ordered MnAl1.5Ga1.5 in C222, #21, under biaxial strain of +1.2% in the (001) plane by HSE06 hybrid DFT => N(E) within ~0.2 eV of E_F 0.354 states/eV per atom, spin polarisation of the electronic states near the Fermi level -15.63 %, maximum atom-resolved spin moment 4.127 Bohr magnetons